DFT results

r2SCAN with spin–orbit coupling gives electron carriers in ZnGeN₂ (P2₁/c, monoclinic) a Seebeck coefficient at room temperature and a carrier concentration of 1e+18 cm⁻³ of -291 μV/K, a Seebeck coefficient at room temperature and a carrier concentration of 1e+19 cm⁻³ of -119 μV/K and a Seebeck coefficient at room temperature and a carrier concentration of 1e+20 cm⁻³ of -31 μV/K.